First-principles data

With DFT-r2SCAN, we obtain for MgF₂ (magnesium difluoride) (Pbcn, #60) a first-order pressure coefficient of the electronic gap of 69.4 meV/GPa, a calculated volume deformation potential of the band gap a_V of -7.01 eV, a calculated change in the smallest direct energy gap per unit volumetric strain of -7.01 eV and an inverse volume compressibility of 101 GPa. As measured, MgF2 (Pbcn) has a bulk modulus of 69 GPa (α-PbO2 type).
Calculations on 4H-zinc monosulfide with DFT-r2SCAN yield a first-order pressure coefficient of the electronic gap of 58.9 meV/GPa, a calculated volume deformation potential of the band gap a_V of -4.62 eV, a calculated change in the smallest direct energy gap per unit volumetric strain of -4.62 eV and an inverse volume compressibility of 78.4 GPa. Measurements on ZnS (phase not stated) find a pressure slope of the gap of 65 meV/GPa (direct gap E0) and a bulk modulus of 76.3 GPa.